La8Ru4Br3 [R-3m] by the learned potential PET-MAD, at its own relaxed structure and not DFT's => MLIP-relaxed volume 30.51 A^3/atom, formation energy of the structure optimised solely with a machine-learnt potential -0.856 eV atom⁻¹, energy above hull after MLIP-only relaxation 39 meV/atom
barium gadolinium nitride Ba₃GdN₃ [P6₃/m, no. 176] by the learned potential PET-OMATPES, at its own relaxed structure and not DFT's => MLIP-relaxed volume 26.10 A^3/atom, formation energy of the structure optimised solely with a machine-learnt potential -0.702 eV atom⁻¹, energy above hull after MLIP-only relaxation 288 meV/atom
terbium rhodium germanide TbRh₃Ge₄ [R-3m, no. 166] by the learned potential PET-OMat, at its own relaxed structure and not DFT's => MLIP-relaxed volume 18.24 A^3/atom, formation energy of the structure optimised solely with a machine-learnt potential -0.559 eV atom⁻¹, energy above hull after MLIP-only relaxation 137 meV/atom
C2 Na6 O7 [P-6, no. 174] by a learned potential, which relaxed it where DFT didn't => MLIP-relaxed volume 12.73 A^3/atom, formation energy of the structure optimised solely with a machine-learnt potential -1.816 eV atom⁻¹, energy above hull after MLIP-only relaxation 36 meV/atom
Fe2C2O7 [P-3] by the learned potential PET-OMATPES, at its own relaxed structure and not DFT's => MLIP-relaxed volume 14.07 A^3/atom, formation energy of the structure optimised solely with a machine-learnt potential -1.345 eV atom⁻¹, energy above hull after MLIP-only relaxation 39 meV/atom
gadolinium scandium tantalum boride GdScTa₂B₆ [P2₁/m, no. 11] by the learned potential PET-OMATPES, at its own relaxed structure and not DFT's => MLIP-relaxed volume 11.11 A^3/atom, formation energy of the structure optimised solely with a machine-learnt potential -0.713 eV atom⁻¹, energy above hull after MLIP-only relaxation 68 meV/atom
strontium manganese oxide SrMnO₂ [C2/c, no. 15] by the learned potential PET-OMATPES, at its own relaxed structure and not DFT's => MLIP-relaxed volume 14.75 A^3/atom, formation energy of the structure optimised solely with a machine-learnt potential -2.382 eV atom⁻¹, energy above hull after MLIP-only relaxation 112 meV/atom
cerium magnesium carbide CeMg₈C [P4/nmm, no. 129] by a learned potential, which relaxed it where DFT didn't => MLIP-relaxed volume 21.54 A^3/atom, formation energy of the structure optimised solely with a machine-learnt potential -0.034 eV atom⁻¹, energy above hull after MLIP-only relaxation 48 meV/atom
BeB2O4 [P21] by a learned potential, which relaxed it where DFT didn't => MLIP-relaxed volume 9.41 A^3/atom, formation energy of the structure optimised solely with a machine-learnt potential -2.728 eV atom⁻¹, energy above hull after MLIP-only relaxation 103 meV/atom
lithium indium sulfide LiIn₂S₃ [P3m1, no. 156] by a learned potential, which relaxed it where DFT didn't => MLIP-relaxed volume 22.62 A^3/atom, formation energy of the structure optimised solely with a machine-learnt potential -0.911 eV atom⁻¹, energy above hull after MLIP-only relaxation 81 meV/atom
H4 O4 Ti1 [Aea2, no. 41] by a learned potential, which relaxed it where DFT didn't => MLIP-relaxed volume 7.77 A^3/atom, formation energy of the structure optimised solely with a machine-learnt potential -1.704 eV atom⁻¹, energy above hull after MLIP-only relaxation 129 meV/atom
Cr3 P2 Si1 Ta3 [P-62m, no. 189] by the learned potential PET-OMATPES, at its own relaxed structure and not DFT's => MLIP-relaxed volume 13.42 A^3/atom, formation energy of the structure optimised solely with a machine-learnt potential -0.657 eV atom⁻¹, energy above hull after MLIP-only relaxation 12 meV/atom
CsNaUF7 [Pmmn] by the learned potential PET-OMATPES, at its own relaxed structure and not DFT's => MLIP-relaxed volume 17.30 A^3/atom, formation energy of the structure optimised solely with a machine-learnt potential -3.564 eV atom⁻¹, energy above hull after MLIP-only relaxation 39 meV/atom
lithium osmium oxide LiOsO₃ [Pnma, no. 62] by a learned potential, which relaxed it where DFT didn't => MLIP-relaxed volume 9.55 A^3/atom, formation energy of the structure optimised solely with a machine-learnt potential -1.408 eV atom⁻¹, energy above hull after MLIP-only relaxation 11 meV/atom
intermetallic SrLaNi₄Pd₆ [P6/mmm, no. 191] by a learned potential, which relaxed it where DFT didn't => MLIP-relaxed volume 16.65 A^3/atom, formation energy of the structure optimised solely with a machine-learnt potential -0.347 eV atom⁻¹, energy above hull after MLIP-only relaxation 106 meV/atom
rubidium sodium osmium oxide Rb₄Na₂Os₂O₁₁ [Amm2, no. 38] by the learned potential PET-MAD, at its own relaxed structure and not DFT's => MLIP-relaxed volume 16.18 A^3/atom, formation energy of the structure optimised solely with a machine-learnt potential -1.526 eV atom⁻¹, energy above hull after MLIP-only relaxation -54 meV/atom